Ga₄SbAs₃ (space group P3m1) by r2SCAN → formation energy -0.36 eV/atom